Calculated properties

crystal	case	functional	remark	reaction enthalpy at 298 K [eV]
reaction 3 MoO2Br2(g) + 12 SiH3Cl(g) → MoSi2(s) + 2 MoOBr3(g) + 6 SiCl2(g) + 4 SiO(g) + 18 H2(g)	-	ωB97M-V with measured sublimation enthalpies and rev-vdW-DF2's formation energy of the solid	this method missed its lab check	9.72
reaction Ni(iPr-amd)2(g) + 4 SiH2Cl2(g) → NiSi2(s) + 2 SiCl2(g) + 6 C2H4(g) + 4 HCN(g) + 5 H2(g) + 4 HCl(g)	iPr-amd: N,N'-diisopropylacetamidinate	ωB97M(2) with measured sublimation enthalpies and rev-vdW-DF2's formation energy of the solid	the same calculation in ωB97M-V missed its lab check	15.00
the reaction 2 NiCp(NO)(g) + 3 AlI3(g) + 21/2 H2(g) → Ni2Al3(s) + 2 CpH(g) + 2 NH3(g) + 2 H2O(g) + 9 HI(g)	-	CCSD(T) with measured sublimation enthalpies and rev-vdW-DF2's formation energy of the solid	-	-0.85
reaction Cu(P(CH3)3)Cp(g) + 1/2 Al(C2H5)3(g) → Cu(s) + 1/2 Al(C2H5)2Cp(g) + 1/2 CpH(g) + P(CH3)3(g) + 1/2 C2H4(g)	-	ωB97M-V with measured sublimation enthalpies	this method missed its lab check	-0.03
reaction of Ni(CH2CHCH2)2(g) with 7 H2(g) to give Ni(s) and 6 CH4(g)	-	ωB97M-V with measured sublimation enthalpies	this method missed its lab check	-7.55
reaction Rh(MeCp)(chd)(g) + 12 HCOOH(g) → Rh(s) + 24 CO(g) + 39/2 H2(g)	chd: 1,3-cyclohexadiene	ωB97M(2) with measured sublimation enthalpies	the same calculation in ωB97M-V missed its lab check	18.11
reaction Ti(C6H6)2(g) + Si2H6(g) → TiSi2(s) + C6H6(g) + 3 C2H2(g) + 3 H2(g)	-	CCSD(T) with measured sublimation enthalpies and rev-vdW-DF2's formation energy of the solid	-	4.04
the reaction Co(iPr-amd)2(g) + 3 SiH2I2(g) → CoSi2(s) + 2 HiPr-amd(g) + SiI2(g) + 4 HI(g)	HiPr-amd: N,N'-diisopropylacetamidine, iPr-amd: N,N'-diisopropylacetamidinate	ωB97M-V with measured sublimation enthalpies and rev-vdW-DF2's formation energy of the solid	this method missed its lab check	1.01
reaction 5 Mo(N(CH3)2)4(g) + 3 SiH3CH3(g) -> Mo5Si3(s) + 20 CH3NCH2(g) + 13 H2(g) + 3 CH4(g), per formula unit of Mo5Si3	-	ωB97M(2) with measured sublimation enthalpies and rev-vdW-DF2's formation energy of the solid	the same calculation in ωB97M-V missed its lab check	7.43
deposition of solid Pt from gaseous Pt(CH2CHCH2)2 and (CH3)2NNH2 by Pt(CH2CHCH2)2 + 6 (CH3)2NNH2 → Pt + 6 CH3NCH2 + 6 HCN + 11 H2, with all other species gaseous	-	ωB97M(2) with measured sublimation enthalpies	the same calculation in ωB97M-V missed its lab check	6.50
deposition of solid Mo from gaseous MoO2F2 and CH3OH by MoO2F2 + 3 CH3OH → Mo + 3 HCHO + 2 H2O + 2 HF, with all other species gaseous	-	CCSD(T) with measured sublimation enthalpies	-	2.00
formation of solid cobalt from CoH(PF3)4(g) and 2 O2(g) with release of 4 POF3(g) and 1/2 H2(g)	-	ωB97M(2) with measured sublimation enthalpies	the same calculation in ωB97M-V missed its lab check	-7.76
reaction Ir(CH2CHCH2)(CO)3(g) + 7 H2O2(g) → Ir(s) + 3 CO2(g) + 3 CO(g) + 3/2 H2(g) + 8 H2O(g)	-	ωB97M(2) with measured sublimation enthalpies	the same calculation in ωB97M-V missed its lab check	-21.28
reaction Ti(N(CH3)2)4(g) → Ti(s) + 4 HCN(g) + 2 H2(g) + 4 CH4(g)	-	ωB97M-V with measured sublimation enthalpies	this method missed its lab check	4.71
reaction Sc(acac)3(g) + SiH2Cl2(g) → ScSi(s) + 9/4 CH3C(O)CHCCH2(g) + 15/4 CO(g) + 15/4 H2(g) + 2 HCl(g)	acac: acetylacetonate	ωB97M-V with measured sublimation enthalpies and rev-vdW-DF2's formation energy of the solid	this method missed its lab check	14.41
the reaction Ru(CH2CHCHCH2)(PhEt)(g) + 4 CH3OH(g) → Ru(s) + 6 C2H4(g) + 4 HCHO(g)	PhEt: ethylbenzene	ωB97M-V with measured sublimation enthalpies	this method missed its lab check	4.68
reaction WOF4(g) + 4 SiH3CH3(g) → WSi2(s) + 2 SiF2(g) + CO(g) + 15/2 H2(g) + 3 CH3(g)	-	CCSD(T) with measured sublimation enthalpies and rev-vdW-DF2's formation energy of the solid	-	5.96
reaction Ru(chd)(CO)3(g) + Al(C2H5)3(g) → RuAl(s) + chd(g) + 3 C2H4(g) + 3 CO(g) + 3/2 H2(g)	chd: 1,3-cyclohexadiene	ωB97M-V with measured sublimation enthalpies and rev-vdW-DF2's formation energy of the solid	this method missed its lab check	2.56
reaction 2 Al(CH3)3(g) + WO2Cl2(g) → W(s) + 2 AlCl(g) + 2 CO(g) + 3 H2(g) + 4 CH3(g)	-	ωB97M(2) with measured sublimation enthalpies	the same calculation in ωB97M-V missed its lab check	11.77
reaction Ni(Me-amd)2(g) + Al(CH3)3(g) → NiAl(s) + CH3NC(CH3)NCH2(g) + CH3CHNCH3(g) + 3/2 C2H4(g) + HCN(g) + 5/2 H2(g)	Me-amd: N,N'-dimethylacetamidinate	ωB97M(2) with measured sublimation enthalpies and rev-vdW-DF2's formation energy of the solid	the same calculation in ωB97M-V missed its lab check	2.73